PBEsol gives Mg diffusion along the Σ = 5 symmetrical [001] tilt boundary on the (310) plane in body-centred cubic Mo (remark: the same calculation in r2SCAN missed its lab check) a relative energy of substitutional Mg, referenced to the most stable Mg state there of 0.00 eV, a ΔE(Mg_Mo–V_Mo) vs. the lowest-energy Mg configuration there of 1.10 eV and a ΔE of the Mg interstitial or interstitialcy vs. the most stable Mg configuration there of 1.90 eV.